Simulation summary

monoclinic HfO2 (space group P21/c), F on O's site next to Nb on Hf's site, charge +1, spin 1/2, on the O site with 3 Hf at a mean 2.08 Å, about C1 symmetry, nucleus: Nb with 6 O at 1.99 to 2.21 Å and 1 F at 2.22 Å, part of the defect and with the most spin
functional: HSE06 hybrid DFT
remark: transition-metal guests' couplings missed their lab check; much of the isotropic part may be the PAW potential's error; the PAW potential put a test molecule's isotropic part far off; the orbital term is left out, and may be large
⁹³Nb isotropic hyperfine coupling constant: -284 MHz